{"compound": "AsCdInS", "space_group": "R3m", "method": "sX-LDA", "calculated smallest direct gap [eV]": 0.640}
{"compound": "Ag2FrRbTe2", "space_group": "P-3m1", "method": "HISS", "calculated band gap [eV]": 1.54}
{"compound": "Cd2Y", "space_group": "Fd-3m", "method": "MS2", "density of states within about 0.2 eV of the Fermi level [states/eV per atom]": 0.931}
{"compound": "LaPt3Al2", "space_group": "P6/mmm", "system": "+4.5% shear strain between [0001] and [11-20]", "method": "PET-OMAD-S (machine-learned potential)", "lowest optical phonon at the zone centre (negative if imaginary) [cm⁻¹]": -35.67}
{"compound": "Ba2Ga4InMgZn2", "space_group": "C222", "method": "WC", "density of states within about 0.4 eV of the Fermi level [states/eV per atom]": 0.381, "energy of mixing from BaMgZnGa2 and BaInZnGa2 in the I-4m2 structure [meV/atom]": -11.65}
{"compound": "C2GaKO6", "space_group": "R-3", "system": "same cell size and shape as KAlC2O6", "method": "r2SCAN", "remark": "without LO-TO splitting", "highest zone-center phonon frequency [cm-1]": 1440}
{"compound": "AgAlSe2", "space_group": "P-4m2", "method": "r2SCAN", "density [g/cm³]": 4.943, "mean distance to the nearest neighbour [Å]": 2.473, "lattice constant a [Å]": 3.940, "lattice constant c [Å]": 6.336, "mean distance from the Al site to its 4 nearest neighbours [Å]": 2.414, "experiment": "AgAlSe2 (chalcopyrite, I-42d): density 5.07 g/cm³ (X-ray)"}
{"compound": "zinc-blende SiGe", "space_group": "F-43m", "system": "+2.25% uniaxial strain along [110]", "method": "SevenNet-l3i5 (machine-learned potential)", "volume [Å³/atom]": 22.1}